First-principles data

At the DFT-r2SCAN level, the (110) face of LaRhGe (space group I41md, no. 109) (film thickness 12.2 Å) shows a mean distance to the nearest neighbour of 2.591 Å, a distance between the film's outermost nuclei of 10.94 Å and a shortest distance between two atoms of 2.410 Å.

At the DFT-r2SCAN level, the (010) face of Pd5Au4Ag2 (space group P-1, no. 2) (film thickness 9.6 Å) shows a mean distance to the nearest neighbour of 2.758 Å, a distance between the film's outermost nuclei of 8.922 Å and a shortest distance between two atoms of 2.699 Å.

According to DFT-r2SCAN, the (100) face of FrAsSe3 (space group P21, no. 4) (film thickness 19.8 Å) has a mean distance to the nearest neighbour of 2.590 Å, a distance between the film's outermost nuclei of 19.09 Å and a shortest distance between two atoms of 2.241 Å.

According to DFT-PBEsol, a (11-20)-oriented film of PdSe (thickness ≈ 11 Å, Te substituted for the outermost Se) has a mean distance to the nearest neighbour of 2.518 Å, a height between the outermost atoms of 9.461 Å and a distance from a replaced site to the nearest atom of the rest of the film of 2.644 Å.

According to DFT-r2SCAN, the (001) surface of W2Pt4Ni3 (space group C2/m) (15.1 Å film) has a mean distance to the nearest neighbour of 2.565 Å, a distance between the film's outermost nuclei of 14.01 Å and a shortest distance between two atoms of 2.476 Å.

At the DFT-r2SCAN level, the (10-11) surface of RuPt (space group R-3m) (9.3 Å film) shows a mean distance to the nearest neighbour of 2.622 Å, a distance between the film's outermost nuclei of 8.624 Å and a shortest distance between two atoms of 2.513 Å.

At the DFT-HSE06 level, the (11-20) face of RbNbCl6 (space group R-3, no. 148) (film thickness 9.4 Å) shows a mean distance to the nearest neighbour of 2.475 Å, a distance between the film's outermost nuclei of 8.770 Å and a shortest distance between two atoms of 2.315 Å.

According to DFT-HSE06, the (11-20) face of beta-NaN3 (film thickness 10.9 Å) has a mean distance to the nearest neighbour of 1.485 Å, a distance between the film's outermost nuclei of 9.152 Å and a shortest distance between two atoms of 1.165 Å.

According to DFT-r2SCAN, the (101) face of Sc5Ir4In (space group P4/mmm, no. 123) (film thickness 9.2 Å) has a mean distance to the nearest neighbour of 2.668 Å, a distance between the film's outermost nuclei of 8.458 Å and a shortest distance between two atoms of 2.524 Å.

According to DFT-r2SCAN, the (110) face of TiNi4 (space group I4/m, no. 87) (film thickness 15.9 Å) has a mean distance to the nearest neighbour of 2.435 Å, a distance between the film's outermost nuclei of 14.84 Å and a shortest distance between two atoms of 2.392 Å.

At the DFT-r2SCAN level, the (010) face of orthorhombic CoSe2 (film thickness 14.3 Å) shows a mean distance to the nearest neighbour of 2.327 Å, a distance between the film's outermost nuclei of 13.29 Å and a shortest distance between two atoms of 2.235 Å.

At the DFT-HSE06 level, the (010) face of Sr2GeO4 (space group Fddd, no. 70) (film thickness 10.4 Å) shows a mean distance to the nearest neighbour of 1.940 Å, a distance between the film's outermost nuclei of 9.700 Å and a shortest distance between two atoms of 1.748 Å.

At the DFT-HSE06 level, the (001) face of YAgSnTe3 (space group P21/m, no. 11) (film thickness 9.4 Å) shows a mean distance to the nearest neighbour of 2.955 Å, a distance between the film's outermost nuclei of 7.291 Å and a shortest distance between two atoms of 2.781 Å.

At the DFT-r2SCAN level, the (110) face of HfTiMoPd (space group P4mm, no. 99) (film thickness 4.6 Å) shows a mean distance to the nearest neighbour of 2.572 Å, a distance between the film's outermost nuclei of 2.322 Å and a shortest distance between two atoms of 2.482 Å.

According to HSE06+D3, a nanosheet of HfP2O6F2 (space group P-3m1, no. 164) (2-layer slab) has a mean distance to the nearest neighbour of 1.558 Å, a height between the outermost atoms of 12.41 Å and a mean spacing of the layers of 6.161 Å.

According to DFT-r2SCAN, the (11-20) surface of CrTiSiN (space group R3m) (7.2 Å film) has a mean distance to the nearest neighbour of 2.109 Å, a distance between the film's outermost nuclei of 5.801 Å and a shortest distance between two atoms of 1.932 Å.

At the DFT-r2SCAN level, the (100) face of Sc2Mn2Ga2C (space group C2/m, no. 12) (film thickness 8.7 Å) shows a mean distance to the nearest neighbour of 2.194 Å, a distance between the film's outermost nuclei of 8.122 Å and a shortest distance between two atoms of 1.904 Å.

At the DFT-PBEsol level, a (11-20)-oriented film of La2Rh (thickness ≈ 8 Å, Y substituted for the outermost La) shows a mean distance to the nearest neighbour of 2.672 Å, a height between the outermost atoms of 6.028 Å and a distance from a replaced site to the nearest atom of the rest of the film of 2.653 Å.

At the DFT-r2SCAN level, the (110) face of Ti2Nb3N5 (space group I4/mmm, no. 139) (film thickness 4.3 Å) shows a mean distance to the nearest neighbour of 2.116 Å, a distance between the film's outermost nuclei of 2.462 Å and a shortest distance between two atoms of 2.045 Å.

At the DFT-PBEsol level, the (100) face of Pd3Ni7 (space group C2/m, no. 12) (film thickness 6.4 Å) shows a mean distance to the nearest neighbour of 2.466 Å, a distance between the film's outermost nuclei of 5.009 Å and a shortest distance between two atoms of 2.407 Å.

According to DFT-HSE06, the (11-20) face of SrMg2As2 (space group P-3m1, no. 164) (film thickness 8.8 Å) has a mean distance to the nearest neighbour of 2.720 Å, a distance between the film's outermost nuclei of 6.684 Å and a shortest distance between two atoms of 2.607 Å.

At the DFT-PBEsol level, a (001) film of TaPt2 (about 8 Å thick ({11-20} on the underlying hexagonal axes), with Nb for the outermost Ta) shows a mean distance to the nearest neighbour of 2.618 Å, a height between the outermost atoms of 7.093 Å and a distance from a replaced site to the nearest atom of the rest of the film of 2.595 Å.

According to DFT-HSE06, the (11-20) face of SrNiF6 (space group R-3m, no. 166) (film thickness 10.7 Å) has a mean distance to the nearest neighbour of 1.869 Å, a distance between the film's outermost nuclei of 9.697 Å and a shortest distance between two atoms of 1.750 Å.

At the DFT-PBEsol level, the (101) surface of ZrCo2Ni4 (space group I4/mmm) (7.3 Å film) shows a mean distance to the nearest neighbour of 2.356 Å, a distance between the film's outermost nuclei of 5.804 Å and a shortest distance between two atoms of 2.269 Å.

According to DFT-r2SCAN, the (101) face of MoRu3Si2 (space group P4/mmm, no. 123) (film thickness 11.0 Å) has a mean distance to the nearest neighbour of 2.463 Å, a distance between the film's outermost nuclei of 9.870 Å and a shortest distance between two atoms of 2.378 Å.

According to DFT-r2SCAN, the (101) surface of Ta5Rh4Pt (space group P4/mmm) (5.6 Å film) has a mean distance to the nearest neighbour of 2.652 Å, a distance between the film's outermost nuclei of 5.204 Å and a shortest distance between two atoms of 2.605 Å.

According to DFT-r2SCAN, the (100) face of Al2BP2As (space group I-4m2, no. 119) (film thickness 5.5 Å) has a mean distance to the nearest neighbour of 2.199 Å, a distance between the film's outermost nuclei of 4.463 Å and a shortest distance between two atoms of 1.945 Å.

According to DFT-HSE06, the (11-20) surface of SrRhO6At (space group P312) (5.4 Å film) has a mean distance to the nearest neighbour of 1.930 Å, a distance between the film's outermost nuclei of 4.281 Å and a shortest distance between two atoms of 1.760 Å.

According to DFT-HSE06, the (010) face of BeCd2SeTe2 (space group Imm2, no. 44) (film thickness 6.4 Å) has a mean distance to the nearest neighbour of 2.553 Å, a distance between the film's outermost nuclei of 4.976 Å and a shortest distance between two atoms of 2.337 Å.

At the DFT-PBEsol level, the (100) face of NpAl4 (space group Imma, no. 74) (film thickness 6.6 Å) (remark: not the ground state) shows a mean distance to the nearest neighbour of 2.774 Å, a distance between the film's outermost nuclei of 4.585 Å and a shortest distance between two atoms of 2.649 Å.

At the DFT-r2SCAN level, the (11-20) face of NiAgCu3 (space group R3m, no. 160) (film thickness 7.8 Å) shows a mean distance to the nearest neighbour of 2.448 Å, a distance between the film's outermost nuclei of 7.236 Å and a shortest distance between two atoms of 2.338 Å.

At the DFT-PBEsol level, the (001) face of Ca2Ni (space group Cmcm, no. 63) (film thickness 4.0 Å) shows a mean distance to the nearest neighbour of 2.490 Å, a distance between the film's outermost nuclei of 2.905 Å and a shortest distance between two atoms of 2.191 Å.